Within r2SCAN-D4//ωB97X-D3(BJ), the gas-phase ion-pair formation e⁻ + Cu(dmap)2 → Cu(dmap)⁻ + dmap⁺ (rearranged) + e⁻ (dmap: 1-dimethylamino-2-propoxo) (remark: not checked against measurements) is found to have a thermochemical threshold energy at 0 K of 8.30 eV.

Ru(CO)$_4$* dissociation into Ru(CO)$_3$* and CO* on O-precovered Ru(0001) (7.9 O/nm²) (1.02 nm² cell) was studied in r2SCAN+rVV10//rev-vdW-DF2 (remark: the same calculation in rev-vdW-DF2 missed its lab check on clean surfaces' barriers; the clean surface's value is doubtful), where its energy of the transition state less that on the clean surface, both relative to the gas equals 1.50 eV.

Within rev-vdW-DF2, the C-on-Se substitutional defect in suspended monolayer 2H-WSe$_2$ subjected to 4% equibiaxial tension (remark: a lower bound, as the guest's own compounds aren't counted; not checked against measurements) is found to have a formation energy when neutral (W-rich, with C from graphite) of 2.37 eV and a formation energy when neutral (Se-rich, with C from graphite) of 3.04 eV.

Within HSE06 (partly with r2SCAN force constants) + T-matrix and Boltzmann transport, B incorporated on the In sublattice in IGZO [No. 160] (ordered model, neutral, B relaxed off the site, like an interstitial beside a vacancy, 1e20 defects/cm³, 300 K, relaxation-time approximation) (remark: the same calculation in r2SCAN missed its lab check; the real, disordered material conducts heat much less well) is found to have a phonon frequency (below which 50% of the heat is carried) of 1.3 THz and a phonon mean free path (below which 50% of the heat is carried) of 220 nm.

the reaction Al(CH3CH(CH2)CH3)(Cp)* → Al(Cp)* + CH3CH(CH2)CH3* on Al-terminated Al3Ti(110) was studied in harmonic transition-state theory on RPBE//rev-vdW-DF2 (remark: no saddle, as the path falls straight to the products), where its log10 of the forward rate constant in s⁻¹ (200 °C) equals 13.0, its log10 of the forward rate constant in s⁻¹ (300 °C) equals 13.0, its log10 of the forward rate constant in s⁻¹ (400 °C) equals 13.0 and its log10 of the backward rate constant in s⁻¹ (300 °C, per site at unit coverages) equals 9.6.

An H atom (of a hydroxyl; nearest O at 1.002 and 1.61 Å; its O has In at 2.14 Å (which has 5 O), In at 2.21 Å (5 O), In at 2.54 Å (6 O)) at interstitial H (charge -1; as a hydroxyl; nearest metals In at 2.4 Å, In at 2.5 Å, In at 2.6 Å, Ga at 2.9 Å and In at 2.9 Å) in amorphous InGaO_x (In/Ga = 3/1) was studied in r2SCAN meta-GGA (remark: such values missed their lab check, which had only other elements; a learned potential made the glass; it may ionize in a larger cell; metals trap two of the electrons, and in HSE06 such forms are almost never as stable as charge +1), where its quadrupole coupling C_Q of ²H equals 0.183 MHz and its field-gradient asymmetry η equals 0.10.

The (111) surface of nickel monosilicide [No. 62] (outer planes as cut: Si/Ni/Ni/Si at depths of 0.0/0.7/1.0/1.7 Å, axes: 5.2 × 3.4 × 5.6 Å) was studied in RPBE//rev-vdW-DF2 (remark: not checked against measurements; the surface reconstructs far from this termination), where its work function equals 4.66 eV. Measurements on NiSi (Pnma) find a work function of 4.82 eV.

A vacancy of Ti in rutile TiO2 [P42/mnm] (charge -1, spin 1/2, about C1 symmetry, nucleus: Ti with 6 O at 1.80 to 2.24 Å, 2.24 Å from the atom with the most spin) was studied in r2SCAN on HSE06 geometries (remark: this charge is never the stable one; the state is in doubt; in a test radical the isotropic part was over 25% off the all-electron value), where its isotropic ⁴⁷Ti hyperfine coupling a equals 1.14 MHz and its axial ⁴⁷Ti hyperfine coupling b (A∥ = a + 2b) equals -0.40 MHz.